Calculated properties

When the rhombohedral NaS2Zr(11-20) surface in R-3m (7.2 Å slab) is calculated with r²SCAN, the density of states within about 0.2 eV of the Fermi energy is 0.353 states/eV per atom.

When the (100) surface of K2CdSbH in P21/m (7.1 Å film) is calculated with r²SCAN, the surface energy per unit area is 0.16 J m-2.

We ran PBEsol on the (010) surface of Nb3V5 in Cmmm (11.1 Å film) and found that its surface energy per unit area is 2.50 J m-2.

When trigonal ordered Al0.25Ga0.75SF in P3m1 is calculated with r2SCAN+D3(BJ), the electron effective mass m* is 0.30 m0.

We ran vdW-DF3-opt2 on the monoclinic ordered In0.6Ga0.4As0.8Sb0.2(010) surface in Cm (8.5 Å slab) (remark: doubtful: it includes the strain energy of another functional's geometry) and found that its surface energy per unit area is 0.58 J m-2.

We ran OFR2 on W substituting for Ca in SrCaGaSi in Amm2 (1 in 7) and found that its density of states within about 0.4 eV of the Fermi energy is 0.525 states/eV per atom.

When a neutral U-on-W antisite defect in tetragonal U2W in I4/mmm (W-rich limit, 27-atom supercell) is calculated with HSE06 (remark: doubtful: it includes the strain energy of another functional's geometry), the E_f is -0.45 eV.

When a substitutional Te impurity at the P site in hexagonal MgNiP in P63/mmc (site fraction 1/8) is calculated with r²SCAN, the substitution energy E_sub is 1.17 eV.

When the tetragonal In4Sn(101) surface in P4/nbm (9.2 Å slab) is calculated with HSE06, the E_vac − EF is 4.00 eV.

When TaFeGe in P63mc is calculated with HSE06, the density of states within about 0.4 eV of the Fermi energy is 0.298 states/eV per atom, the spin polarisation of the electronic states near the Fermi level is -24.14 % and the max. atomic spin moment ms is 2.470 Bohr magnetons.

When Cr7Se8 in C2/m is calculated with optB86b-vdW, the density of states within about 0.4 eV of the Fermi energy is 0.619 states/eV per atom, the spin polarisation of the electronic states near the Fermi level is 6.83 % and the max. atomic spin moment ms is 3.164 Bohr magnetons.

We ran SevenNet-0 (machine-learned potential) on cubic AlCr2Fe in F-43m and found that its formation energy from the elements is -0.17 eV atom⁻¹.